At the HSE06 level, Li substituting for Pd (site 3 of 3) in vysotskite (PdS) [P42/m] (1 in 16) (remark: doubtful: a missing or small moment may come from starting with too little spin, or none) shows a calculated gap between filled and empty levels of 0.000 eV. At the PBEsol level, TaNb2MoW12 [#69] shows a formation energy of -0.1 eV per atom. According to r2SCAN+D3(BJ), an ultrathin sheet of Nb3SBr7 [#156] (number of layers: 1) (remark: doubtful) has an electron affinity of 5.1 eV. At the HSE06 level, rubidium tetracyanoborate [#88] shows a calculated widest gap near the Fermi level of 7.918 eV and a calculated gap between filled and empty levels of 7.918 eV. According to HSE06, a neutral gallium vacancy in LaZn2GaGe [#129] (40-atom host supercell) has a density of states within about 0.4 eV of the Fermi level of 0.207 states/eV per atom. According to r2SCAN+rVV10, manganese incorporated on the magnesium sublattice (next to 4 Mg and 12 Zn) in Mg3IrZn8 [#156] (on 1 of 9 sublattice sites) has a density of states within about 0.4 eV of the Fermi level of 0.236 states/eV per atom, a spin polarisation near the Fermi level of -15.02 %, a net spin moment of the cell of 2.398 μB and a largest spin moment on one atom of 3.924 μB. According to r2SCAN+SOC, a neutral yttrium vacancy in SrMg9Y2 [#166] (48-atom host supercell) has a density of states within about 0.4 eV of the Fermi level of 0.732 states/eV per atom. At the HSE06 level, Mg6CoSn2 [#189] shows a density of states within about 0.4 eV of the Fermi level of 0.310 states/eV per atom. At the SOGGA level, lithium incorporated on the zinc sublattice (8-fold site) in Pd4Zn2SnGe [#123] (on 1 of 8 sublattice sites) shows a density of states within about 0.4 eV of the Fermi level of 0.404 states/eV per atom. According to LDA, selenium incorporated on the phosphorus sublattice (next to 4 In) in In2AlN2P [#6] (on 1 of 4 sublattice sites) has a density of states within about 0.4 eV of the Fermi level of 0.160 states/eV per atom. At the SCAN+rVV10 level, K3H2F(100) surface [#71] (9.7 Å thick film) shows an electron affinity of 0.5 eV. According to MACE-MPA-0 (machine-learned potential), CoCu3Al4 [#123] has a volume of 13 Å³ per atom. According to vdW-DF, a neutral gold-on-cesium antisite in CsAgAu2Se2 [#12] (relative to the pure elements, supercell of 36 atoms) (remark: doubtful: it includes the strain energy of another functional's geometry) has a formation energy of 4.4 eV. According to vdW-DF3-opt1, the (100) surface of CaAg2Zn2 [I4/mmm] (8.3 Å film) (remark: doubtful: it includes the strain energy of another functional's geometry) has a surface energy of 1.0 J/m². At the r²SCAN level, S substituting for O (site 1 of 3) in CaV2O6 [C2/m] (1 in 36) shows a lattice constant a of 10.36 Å, a lattice constant b of 3.629 Å, a lattice constant c of 7.173 Å, a mean distance from the doped site to its nearest neighbour of 2.061 Å and a change in volume per atom of 2.580 %. At the r²SCAN level, Y4InSe3 [#139] shows a lattice constant a of 5.891 Å, a lattice constant c of 11.79 Å, a density of 5.742 g/cm³, a mean distance to the nearest neighbour of 2.936 Å and a mean distance from Se to its 6 nearest neighbours of 2.943 Å. According to r²SCAN, Ti2VN3(010) surface [#11] (8.8 Å thick film) (remark: doubtful: it includes the strain energy of another functional's geometry) has a surface energy of 2.7 J/m². At the rVV10 level, a neutral molybdenum vacancy (site 2 of 3) in NbMo3SSe7 [#156] (36-atom host supercell) shows a density of states within about 0.4 eV of the Fermi level of 0.451 states/eV per atom. According to PBEsol, Sc2Ni3SnGe [Pm] has a volume of 15 Å³ per atom. At the WC level, TiNb2Sn(110) surface [#216] (9.3 Å thick film) (remark: doubtful: it includes the strain energy of another functional's geometry) shows a surface energy of 1.9 J/m². At the r²SCAN level, Ba2HgO3 [#15] shows a volume of 19 Å³ per atom. According to r2SCAN+D3(BJ)-ATM, Zr2Ta3NbN2 [#99] has a volume of 15 Å³ per atom. According to HSE03, the neutral oxygen self-interstitial in VNbMo2O10 [#99] (28-atom host supercell) has a net spin moment of the cell of 2 μB and a largest spin moment on one atom of 0.764 μB. According to LDA, indium incorporated on the silicon sublattice in YAu2Si2 [#139] (on 1 of 10 sublattice sites) (remark: doubtful: it includes the strain energy of another functional's geometry) has a substitution energy of 0.8 eV.